| formula | symmetry | case | theory | remark | result |
|---|---|---|---|---|---|
| orthorhombic pentaniobium trisilicide | Fmmm | - | optB88-vdW | - | density of states within about 0.4 eV of the Fermi level 0.429 states/eV per atom |
| tetragonal Sc5Pt4Sn | P4/mmm | Zr dopant on a Sc site (site 3 of 3), sublattice concentration 1/20 | OFR2 | - | density of states within about 0.4 eV of the Fermi level 0.664 states/eV per atom |
| L12 CoPt3 | - | Cr dopant on a Co site, sublattice concentration 1/8 | DFT-HSE06 | - | density of states within about 0.4 eV of the Fermi level 0.592 states/eV per atom; spin polarisation near the Fermi level 2.32 %; largest spin moment on one atom 3.409 μB |
| orthorhombic HfV6Ga6 | Immm | - | rev-vdW-DF2 | - | density of states within about 0.4 eV of the Fermi level 0.854 states/eV per atom |
| rhombohedral Zr2Ti2CrN5 | R3m | neutral Zr vacancy defect (site 2 of 2), 40 atoms per supercell | DFT-PBEsol | - | density of states within about 0.4 eV of the Fermi level 0.363 states/eV per atom; spin polarisation near the Fermi level 3.03 %; largest spin moment on one atom 2.040 μB |
| rhombohedral Zr8C5N3 | R-3m | S dopant on a C site (site 2 of 3), sublattice concentration 1/10 | DFT-PBEsol | - | density of states within about 0.4 eV of the Fermi level 0.264 states/eV per atom |
| Si3C4 | Imm2 | N substituting for C (site 6 of 8), 12.5% N | OFR2 | - | density of states within about 0.4 eV of the Fermi level 0.052 states/eV per atom |
| monoclinic Pd2Co2Ni2SiGe2 | Pm | - | DFT-r2SCAN | doubtful | density of states within about 0.4 eV of the Fermi level 0.414 states/eV per atom; spin polarisation near the Fermi level -39.48 %; largest spin moment on one atom 1.675 μB; energy of mixing from Pd2Co2Ni2Ge3 and Pd2Co2Ni2Si3 in the Amm2 structure -17.34 meV/atom |
| tetragonal Ba2CaPd3Bi4 | P-4m2 | neutral Pd vacancy defect (5-fold site), 30 atoms per supercell | DFT (LDA) | - | density of states within about 0.4 eV of the Fermi level 0.511 states/eV per atom |
| tetragonal Y2AgGe2 | P4/mbm | neutral N at an interstitial site, 30 atoms per supercell | BEEF-vdW | - | density of states within about 0.4 eV of the Fermi level 0.402 states/eV per atom |
| tetragonal ordered MgRh2Sn0.5Ge0.5 | P4/mmm | neutral antisite Mg on the Sn sublattice, 32 atoms per supercell | DFT-PBEsol | - | density of states within about 0.4 eV of the Fermi level 0.305 states/eV per atom |
| hexagonal ZrMo3S8 | P-6m2 | Bi dopant on a Mo site (site 2 of 2), sublattice concentration 1/9 | SOGGA11 | - | density of states within about 0.4 eV of the Fermi level 0.229 states/eV per atom |